Calculated properties

Compound; System; Functional; Average QTAIM atomic charge of Ca [e]; Average QTAIM atomic charge of Zr [e]; Average QTAIM atomic charge of O [e]
ZrO2:Ca (Pca2₁, 3.12% cation-site substitution, 1.56% of O sites vacant for charge balance); (111) film, in-plane biaxial strain +2%, a single quasi-random Zr31CaO63 configuration; r2SCAN+rVV10; 1.58; 2.69; -1.35